Calculations on a sheet of TiPtSe2Te2 (Cm) (1 layer) with r2SCAN+D3(BJ) (remark: doubtful) yield an IP of 4.91 eV.

Calculations on a (11-20)-oriented surface of trigonal CdGeN2 (P3m1) (9.9 Å film) with GGA-PBEsol yield an IP of 4.99 eV.

Calculations on the (110) surface of InAlN2 (I-42d) (6.7 Å film) with GGA-PBEsol yield an IP of 5.30 eV.

Calculations on a (010)-oriented surface of monoclinic AgCuGeSe3 (Cm) (4.1 Å film) with GGA-PBE yield an IP of 4.99 eV.

With PBE+D3(BJ), we obtain for a (11-20)-oriented surface of rhombohedral CdZn4S4Te (R3m) (6.0 Å film) an IP of 5.64 eV.

With r2SCAN meta-GGA, we obtain for a (111)-oriented surface of cubic CaCl2 (Fm-3m) (7.6 Å film) an IP of 7.71 eV.

Calculations on a (100)-oriented surface of tetragonal Sc2Se2Te (I-4m2) (4.1 Å film) with GGA-PBEsol yield an IP of 5.73 eV.

With WC, we obtain for a (010)-oriented surface of orthorhombic SnSiO4 (Cmmm) (9.7 Å film) an IP of 7.07 eV.